Compound, System, Functional, Remark, Result
amorphous SiO2 with 4.1 OH per nm², "band of the antisymmetric C-H stretch of CH2 bonded to C and Si (mixed with the antisymmetric C-H stretch of CH2 bonded to two C; one mode per cell) at the reacting site after the step O-H* + Si(nPr)Cl3 → O-Si(nPr)Cl2* + HCl, 1.5 nm² cell", r2SCAN+rVV10, "not checked against measurements; one small patch, and a learned potential made the glass; the product may have lower forms", "infrared intensity I_⊥ (per cell, field perpendicular to the surface plane) 6.9 km/mol"
hydroxylated monoclinic HfO2(-111) with terminal and bridging OH densities of 2.3 and 2.3 nm⁻² respectively, "band of the bend of OH bonded to two Hf (the 5th highest in wavenumber of 5 such; one mode per cell) at the reacting site after the step O-H* + HfI4 → O-HfI3* + HI, supercell cross-section 1.3 nm²", PBEsol, "not checked against measurements; the product may have lower forms; rough, from few k-points", sum of the two in-plane components of the infrared intensity per cell 260 km/mol